Calculated properties

CaGeO3 perovskite (Pnma), (001) surface, 7.9 Å film by SCAN+rVV10 -> ionisation energy 6.4 eV
rubidium ozonide (RbO3) (P21/c), (010) facet, d_slab = 11.3 Å by r2SCAN meta-GGA -> ionisation energy 4.2 eV
diindium pentatelluride(II), sheet, layer count 3 by HSE12 -> ionisation energy 5.5 eV
Al3PAs2 (Imm2), (010) surface, 6.0 Å film by PBE0@PBE -> ionisation energy 6.4 eV